DFT results

PbGe2Se3 in P-3m1, -0.8% biaxial strain in the (0001) plane by DFT-LDA => volume 23 Å³ per atom
In$_2$AlP$_2$As in P3m1, 0.5 GPa by GFN1-xTB (tight binding) => volume 24 Å³ per atom
GaBAsSb in Pmm2, +3% uniaxial strain along [100] by DFT-LDA => calculated band gap 0.0 eV
Hf2ZrTaSi4 in Pmm2 by DFT (PBEsol) => volume 17 Å³ per atom
HfSSe, two-dimensional crystal, +3.2% uniaxial strain along the shortest lattice vector by DFT (PBE) => electron affinity 4.9 eV
Sc$_2$GaN$_3$ in P$\bar{3}$m1, with the lattice vectors of Sc$_2$AlN$_3$ by SevenNet-l3i5 (machine-learned potential) => bulk modulus 233 GPa
Mg$_4$PCl$_5$ in P$\bar{6}$2m by r2SCAN meta-GGA => volume 24 Å³ per atom
Mg$_3$CdZn$_2$O$_6$ in Cm by MACE-MPA-0 (machine-learned potential) => energy of formation -2.1 eV per atom
Al$_3$Hf$_2$C$_2$N$_3$ in Imm2 by LAK (remark: doubtful) => hole mass (harmonic mean over directions) 0.482 m_e
AgInAu$_2$Sn in P3m1, biaxially strained by -1.2% in the (10$\bar{1}$0) plane by DFT (PBE) => lattice constant c 6.047 Å, density 10.84 g/cm³, mean distance to the nearest neighbour 2.802 Å, shortest distance from Sn to its first shell of neighbours 2.819 Å, longest distance from Sn to its first shell of neighbours 3.684 Å, strain normal to the (10-10) plane 2.243 %
Zr$_6$NiZn in Pm$\bar{3}$ by PET-OMat-S (machine-learned potential) => energy of formation -0.1 eV per atom
InSc$_2$BN$_4$ in Cm, +1.5% (010) biaxial strain, out-of-plane dimension fixed by r2SCANh => calculated smallest direct gap 1.683 eV
Mg$_2$ZnO$_3$ in P$\bar{6}$m2, +1% (0001) biaxial strain, out-of-plane dimension fixed by mBJ => hole mass (harmonic mean over directions) 2.658 m_e
FeAl3O6 in Pc by PBE+U => net moment 0.0 μB per atom
CaPbZrTiO$_6$ in Amm2 by HSE06 hybrid DFT (remark: doubtful: it includes the strain energy of another functional's geometry) => energy relative to the Pm order 3.154 meV/atom
SrCaHf2O6 in Imm2 by GW (G₀W₀@PBE) => calculated smallest direct gap 5.898 eV
Al$_4$AsN$_3$ in Cm by optB88-vdW => volume 14 Å³ per atom
ScCu$_2$InO$_4$ in C2/m by DFT (PBEsol) => calculated band gap 1.2 eV
hcp Rh in P63/mmc by r2SCAN meta-GGA => bulk modulus 282 GPa [lab value: Rh (Fm-3m): bulk modulus 270.4 GPa (298 K, isothermal)]
tetrafluorogermane, two-dimensional crystal by PET-OMat-S (machine-learned potential) => lowest optical phonon at the zone centre (negative if imaginary) 125.3 cm⁻¹
MnP-type nickel monosilicide, biaxially strained by -0.8% in the (001) plane by DFT (PBEsol) => energy relative to the unstrained cell 1.673 meV/atom, mean in-plane stress, positive in tension -2.638 GPa
Sn2ZrTiO6 in P4mm by PW91 (remark: doubtful: it includes the strain energy of another functional's geometry) => energy relative to the Amm2 structure -7.44 meV/atom
Zn6STe5 in P-4m2 by r2SCAN meta-GGA => lattice constant a 4.247 Å, lattice constant c 17.89 Å, density 5.468 g/cm³, mean distance to the nearest neighbour 2.580 Å
Fe4Co3Pt in P4/mmm, -1% biaxial strain in the (100) plane by EAM (force field) => energy relative to the unstrained cell 1.208 meV/atom, mean in-plane stress, positive in tension -1.667 GPa